{"formula": "CuAgSbO3", "sg": "Pc", "case": "at 5 GPa", "xc": "r2SCAN50+SOC", "calculated smallest direct gap [eV]": 5.669}
{"formula": "C2HgN2", "sg": "I-42d", "case": "+4.5% shear deformation between [110] and [001]", "xc": "EV93", "calculated smallest direct gap [eV]": 5.213}